Computed values

compound; functional; remark; Mg–V pair migration energy along [11̄0] (Al sites) [eV]
Mg grain boundary diffusion along the Σ9 (221)[11̄0] symmetric tilt boundary in fcc Al; r2SCAN; "this method missed its lab check; may depend on the cell's width"; 0.73